BiSbTe3, 2D slab
functional: PET-OMat-S (machine-learned potential)
remark: without LO-TO splitting
highest phonon wavenumber at q = 0 (without LO–TO splitting): 165 cm^-1